crystal  symmetry  system  theory  remark  result
diamond (C)  -  germanium-vacancy complex (GeC–VC), charge -1, spin 1/2, about C2h symmetry, nucleus: C with 4 C at 1.53 to 1.55 Å, 2.44 Å from the atom with the most spin, mean of 4 alike  PBEsol on HSE06 geometries  not a gapped ground state in this method  isotropic ¹³C hyperfine coupling a 5.70 MHz; axial ¹³C hyperfine coupling b (A∥ = a + 2b) 1.63 MHz; net spin on the atom (in its Voronoi cell) 0.011 electrons
4H-SiC  P63mc  chlorine-phosphorus pair (ClC–PSi), 4H polytype, charge +1, spin 1/2, on the hexagonal site of C and the hexagonal site of Si, about Cs symmetry, nucleus: C with 4 Si at 1.83 to 1.90 Å, 1.83 Å from the atom with the most spin  DFT-HSE06  -  isotropic ¹³C hyperfine coupling a 27.3 MHz; axial ¹³C hyperfine coupling b (A∥ = a + 2b) 1.50 MHz; net spin on the atom (in its Voronoi cell) 0.028 electrons; net s spin on the atom (in its PAW sphere) 0.004 electrons; net p spin on the atom (in its PAW sphere) 0.002 electrons